Calculated properties

Nb2Cr2CN (space group P4mm) by PBEsol => elastic stiffness c33 523.9 GPa, elastic stiffness c44 126.0 GPa, ν (Hill average) 0.261, longitudinal wave velocity of the polycrystalline aggregate 8.165 km s⁻¹, v_t (polycrystal) 4.646 km s⁻¹, θ_D from the mean sound velocity 689.5 K
Al2BGa3N6 (space group P3m1, No. 156) by PBEsol => elastic stiffness c33 450.2 GPa, elastic stiffness c44 110.8 GPa, highest phonon frequency at q = 0 for the cell used in the calculation 838.7 cm-1, alloy formation enthalpy from the P3m1 parent compounds AlB2N3 and AlGa2N3 47.77 meV/atom, ν (Hill average) 0.250, H_V (empirical estimate) 19.31 GPa
Sn2GeSi (space group R-3m) by optB88-vdW => elastic stiffness c33 92.04 GPa, elastic stiffness c44 26.13 GPa
Ca2ClF3 (space group R3m, No. 160) by PBE => elastic stiffness c33 54.33 GPa, elastic stiffness c44 17.54 GPa
Ge3Si2Sn (space group I-4m2, No. 119) by PBEsol => elastic stiffness c33 117.0 GPa, elastic stiffness c44 55.22 GPa
PbSn4Se5 (space group I4/mmm) by PBE => elastic stiffness c33 121.1 GPa, elastic stiffness c44 17.07 GPa, ν (Hill average) 0.255
HgS2SeZn2 (space group P3m1, No. 156) by PBE => elastic stiffness c33 118.0 GPa, elastic stiffness c44 18.45 GPa, ν (Hill average) 0.328
NSeTa (space group P4/nmm, No. 129) by PBEsol => elastic stiffness c33 282.8 GPa, elastic stiffness c44 64.68 GPa, ν (Hill average) 0.349, longitudinal wave velocity of the polycrystalline aggregate 5.070 km s⁻¹, v_t (polycrystal) 2.443 km s⁻¹, θ_D from the mean sound velocity 342.1 K
SnGe2SeTe2 (space group P3m1) by PBEsol => elastic stiffness c33 53.79 GPa, elastic stiffness c44 36.35 GPa, ν (Hill average) 0.234, longitudinal wave velocity of the polycrystalline aggregate 3.612 km s⁻¹, v_t (polycrystal) 2.128 km s⁻¹, θ_D from the mean sound velocity 236.8 K
TaNb5N6 (space group P-62m) by PBE => elastic stiffness c33 770.8 GPa, elastic stiffness c44 217.4 GPa, ν (Hill average) 0.220, longitudinal wave velocity of the polycrystalline aggregate 8.125 km s⁻¹, v_t (polycrystal) 4.871 km s⁻¹, θ_D from the mean sound velocity 722.7 K
TiWGe (space group P-62m) by PBEsol => elastic stiffness c33 267.9 GPa, elastic stiffness c44 85.85 GPa, ν (Hill average) 0.338, longitudinal wave velocity of the polycrystalline aggregate 5.254 km s⁻¹, v_t (polycrystal) 2.599 km s⁻¹, θ_D from the mean sound velocity 349.1 K
Al2AsSb (space group P3m1) by PBEsol => elastic stiffness c33 126.4 GPa, elastic stiffness c44 25.69 GPa
Pb3STe2 (space group I4/mmm) by PBEsol => elastic stiffness c33 127.0 GPa, elastic stiffness c44 14.58 GPa, ν (Hill average) 0.260, longitudinal wave velocity of the polycrystalline aggregate 3.211 km s⁻¹, v_t (polycrystal) 1.828 km s⁻¹, θ_D from the mean sound velocity 192.6 K
Cl2CuLi (space group P3m1, No. 156) by PBE => elastic stiffness c33 52.55 GPa, elastic stiffness c44 7.93 GPa
Pd2ScSn2Ta (space group R3m, No. 160) by PBE => elastic stiffness c33 197.8 GPa, elastic stiffness c44 49.44 GPa, ν (Hill average) 0.305, longitudinal wave velocity of the polycrystalline aggregate 4.609 km s⁻¹, v_t (polycrystal) 2.441 km s⁻¹, θ_D from the mean sound velocity 294.9 K
HfTa4C5 (space group R-3m) by PBEsol => elastic stiffness c33 567.0 GPa, elastic stiffness c44 264.9 GPa, ν (Hill average) 0.220
C4GeSi4Sn (space group R3m, No. 160) by GFN1-xTB (tight binding) => elastic stiffness c33 319.3 GPa, elastic stiffness c44 58.70 GPa, ν (Hill average) 0.284, H_V (empirical estimate) 11.40 GPa